Computed values

a Si vacancy with added H near the interface of HfO2/SiO2 on Si(001) (3.0 Å into the Si from interface 1, the upper (001) face of Si against SiO2) was studied in DFT-HSE06 (remark: one site in one model; this method missed its lab check), where its Et − Ev (+1/0), Si equals 0.18 eV and its Et − Ev (0/-1), Si equals 0.76 eV. interstitial oxygen near the interface between SiO2 and Si(110) (1.7 Å into the Si from interface 1, bonded to 2 Si at charge 0, bonded to 2 Si at charge -2) was studied in DFT-r2SCAN (remark: one site in one model; a metastable level in HSE06; its rebonding leaves an atom further out short of a bond; its depth differs with its charge; the same calculation in HSE06 missed its lab check), where its Et − Ev (-1/-2), Si equals 0.72 eV. Within TASK, an H-decorated V_Si near the Si4O5N2/Si(001) interface (3.4 Å into the Si from interface 1) (remark: one site in one model; the same calculation in HSE06 missed its lab check) is found to have an Et − Ev (0/-1), Si of 0.56 eV. Within TASK, an N vacancy with 2 F atoms added near the interface between Si2N2O and Si(001) (0.2 Å into the Si from interface 1) (remark: one site in one model; one charge is only metastable; the same calculation in HSE06 missed its lab check) is found to have an Et − Ev (+3/+2), Si of -0.27 eV and an Et − Ev (+2/+1), Si of -0.08 eV.